Simulation summary

formula; case; functional; remark; result
interstitial H near the interface of pseudomorphic In0.5Ga0.5As on InP(001); 1.1 Å into the InP from interface 1, bonded to 1 P at charge +1, bonded to 2 In at charge -1; HISS; "one site in one model; its depth differs with its charge; the same calculation in HSE06 missed its lab check"; effective correlation energy U (charge 0) -0.66 eV
interstitial oxygen near the interfaces of SiO2 with the two polar faces of 4H-SiC (model 3); 2.8 Å into the amorphous SiO2 from interface 1, the Si face, (0001), of 4H-SiC against SiO2, bonded to 2 Si at charge 0, bonded to 2 Si at charge -2; TASK; "one site in one model; the defect moves or rebonds away from this site; the same calculation in HSE06 missed its lab check"; effective correlation energy U (charge -1) 1.55 eV
regular near-interface Ge-Ge bond in a nitrided-GeO2/Ge(001) stack; 1.1 Å into the Ge from interface 2, at a site bonded to 3 Ge + 1 N; r²SCAN; "one site in one model; its rebonding leaves an atom further out short of a bond; the same calculation in HSE06 missed its lab check"; effective correlation energy U (charge +1) -1.24 eV
In monovacancy near the interface of Al2O3-capped, As-terminated In0.5Ga0.5As(001); 2.3 Å into the In0.5Ga0.5As from interface 2, the lower As-terminated (001) face of In0.5Ga0.5As against Al2O3, at a site bonded to 4 As; HSE06; "one site in one model; the defect moves or rebonds away from this site; includes a wider rearrangement of the stack; this method missed its lab check"; "effective correlation energy U (charge -1) -0.43 eV; effective correlation energy U (charge -2) 0.82 eV"
Sc on Hf's site near the interface of monoclinic HfO2(001) on amorphous SiO2; 1.1 Å into the monoclinic HfO2 from interface 2, at a site bonded to 7 O; HISS; "one site in one model; involves a charge at which the stack's own anions bond to each other; the same calculation in HSE06 missed its lab check"; effective correlation energy U (charge 0) -0.16 eV
V_O near the SiO2/Si(001) interface; 3.1 Å into the amorphous SiO2 from interface 2, at a site bonded to 2 Si; HSE06; "one site in one model; the carrier is trapped on other atoms nearby; its rebonding leaves an atom further out short of a bond; the defect moves or rebonds away from this site; not converged with the cell's size; this method missed its lab check"; effective correlation energy U (charge +1) -0.78 eV
O_i point defect near the interface of a-Al2O3 on a-InGaZn4O7; 0.1 Å into the amorphous Al2O3 from interface 1, bonded to 2 O at charge +2, bonded to 2 Al + 3 Zn at charge -2; r²SCAN; "one site in one model; not converged with the cell's size; its depth differs with its charge; the same calculation in HSE06 missed its lab check"; effective correlation energy U (charge +1) -0.56 eV
O vacancy near the interface of SiO2 on Si3N4 (model 2); 1.3 Å into the amorphous SiO2 from interface 1, at a site bonded to 2 Si; r²SCAN; "one site in one model; includes a wider rearrangement of the stack; the same calculation in HSE06 missed its lab check"; effective correlation energy U (charge -1) 0.66 eV
interstitial O2 molecule in a-InGaZnO of composition In:Ga:Zn = 3:1:1; mean over sites beside voids; HSE06 (relaxed in HSE06); "a learned potential made the glass; not checked against measurements, and a related check on crystals missed"; effective correlation energy U 0.21 eV